Calculated properties

α-cristobalite SiO2(101) with single silanols (one OH per surface Si) at 4.9 per nm², reaction O-La(C5H5)2* + O3 → O-La(C5H5)(C5H5O3)* (oxidant's insertion; following O-H* + LaCp3 → O-La(C5H5)2* + CpH; the grafted La is bonded to two O and two OH of the surface), lateral cell area of 1.63 nm² by RPBE//r2SCAN+rVV10 (remark: not checked against measurements; its electronic state is in doubt) => precursor-state adsorption energy before reaction (negative = bound) 0.05 eV